Computed values

| formula | symmetry | system | method | remark | E_f [eV] |
|---|---|---|---|---|---|
| La2Pt4Ga3Al | P-4m2 | neutral Pt-on-Ga antisite (4-fold site), 30-atom cell, from the pure elements | SOGGA | doubtful: it includes the strain energy of another functional's geometry | 0.71 |